- NaSr2Pb2B3N6 in Fmmm: r2SCAN meta-GGA formation energy -0.72 eV per atom
- HfMnAu6 in C2/m: PET-OMat-S (machine-learned potential) volume 17.8 Å³ per atom
- MgTaCo2 in Fm-3m: EAM (force field) (remark: without LO-TO splitting) highest zone-center phonon frequency 372 cm⁻¹
- Ti2NbS3Te3 in P3m1, lattice parameters set to Hf2NbS3Te3 values: rev-vdW-DF2 density of states within about 0.2 eV of the Fermi level 0.732 states/eV per atom
- Mg3Cd2ZnS6 in P3m1: MACE-MPA-0+D3(BJ) (machine-learned potential) lowest optical phonon at the zone centre (negative if imaginary) 25.99 cm⁻¹
- YIrAl in P-62m: HSEsol density of states within about 0.2 eV of the Fermi level 0.567 states/eV per atom
- La2ZrSn2 in Immm: OFR2 (remark: doubtful: it includes the strain energy of another functional's geometry) formation energy -0.65 eV per atom
- Ba3Sc4O9 in R-3, (0001) in-plane biaxial strain of -3%: HSE06+BSE binding energy of the lowest direct exciton 0.558 eV, refractive index at 589 nm with excitons 2.183
- rhombohedral perovskite lanthanum aluminium oxide, +4.5% [0001]/[11-20] shear strain: r2SCAN meta-GGA mean distance to the nearest neighbour 2.016 Å, shortest distance from La to its first shell of neighbours 2.508 Å, longest distance from La to its first shell of neighbours 2.945 Å
- TiNi2Ga in P4/mmm: DFT-LDA density of states within about 0.2 eV of the Fermi level 0.820 states/eV per atom, mean Fermi velocity 2.631 10⁵ m/s
- LaV2O6 in C2/m, (010) in-plane biaxial strain of -1.5%: DFT (PBEsol) net magnetic moment 0.11 μB per atom
- InAl3N2As2 in Cmm2: OFR2 (remark: doubtful: it relaxed to a cell whose proportions differ from the given one's by over 8%) density of states within about 0.2 eV of the Fermi level 0.154 states/eV per atom
- UPTe in I4/mmm: DFT-LDA formation energy -0.69 eV per atom
- ZnTe (zinc telluride) in P6422, (10-10) in-plane biaxial strain of -3%: MACE-MPA-0 (machine-learned potential) energy relative to the unstrained cell 15.01 meV/atom, mean in-plane stress, positive in tension -3.117 GPa
- Ba2UMnS6 in Fm-3m: N12-SX calculated band gap 1.49 eV
- Li4OBr2 in I4/mmm, (110) in-plane biaxial strain of +2%: r2SCAN meta-GGA mean in-plane stress, positive in tension 1.363 GPa